orthorhombic W$_3$Fe (Cmmm) by SevenNet-l3i5 (machine-learned potential) (remark: doubtful: it relaxed to a cell whose proportions differ from the given one's by over 8%; without LO-TO splitting) -> highest Γ-point phonon frequency 245 cm-1
TlSiTe3 (P-31m) by r2SCAN+rVV10 -> lowest q = 0 optical phonon frequency ν$_{opt}$ (minus sign if imaginary) 18.68 cm-1
tetragonal SrPdIrGe$_2$ (I$\bar{4}$m2) by r2SCAN-L -> formation energy from the elements -0.63 eV per atom
MoPt2-type WPt$_2$, +3% (001) biaxial strain by HSE12 -> density of states within about 0.2 eV of the Fermi energy 0.386 states/eV per atom, mean carrier speed at the Fermi energy 7.552 10⁵ m/s, strain-induced change in total energy 51.62 meV per atom, mean biaxial stress (tension positive) 17.42 GPa